First-principles data

Y₄SbTe₃ (Pm3̄m) by r2SCAN+rVV10 → density ρ 6.15 g/cm³, energy relative to competing phases 14 meV per atom, cohesion energy 5.00 eV atom⁻¹, total density of states (TDOS) at EF 0.48 per eV per atom